Calculated properties

| Formula | Space group | Functional | Result |
|---|---|---|---|
| hexagonal HfZrBiAs | P6_3mc | r2SCAN | occupation n_5d per Hf atom 3.1; hafnium 5d band centre (filled states only, Fermi level at zero) -2.83 eV; occupation n_4d per Zr atom 3.2; zirconium 4d band centre (filled states only, Fermi level at zero) -2.56 eV; occupation n_6s per Bi atom 1.6; bismuth 6s band centre (filled states only, Fermi level at zero) -11.33 eV |
| monoclinic KYGe2O6 | C2/c | r2SCAN | shortest Ge–O distance 1.72 Å; shortest Y–O distance 2.18 Å; shortest K–O distance 2.74 Å |
| monoclinic PdV2Se6 | C2/m | r²SCAN+rVV10 | DOS at E_F 0.25 per eV per atom |
| La2RuZn6 | C2/m | r2SCAN | width of the hyperbolic frequency range 0.00 eV; average imaginary part of the interband relative permittivity (800–2500 nm) 42 |
| monoclinic Na3TiCl7 | Cm | r²SCAN+rVV10 | shortest Ti–Cl distance 2.33 Å; shortest Na–Cl distance 2.59 Å |
| monoclinic Hg3Tl4S2 | C2/m | r²SCAN+rVV10 | lightness (L*) 74; a* (CIELAB colour) 2; yellowness (b*) -3; chroma C* 4 |
| monoclinic Ho4O4(BO3)Cl | P2_1/c | r²SCAN shifted to the HSE06 gap | RI at 589 nm (vibration direction 8° from a) 1.86; b-axis refractive index at 589 nm 1.91; refractive index at 589 nm for light polarized nearly perpendicular to the ab plane 1.91 |
| tetragonal LiCuO | I4/mmm | r2SCAN | bulk modulus K 80 GPa |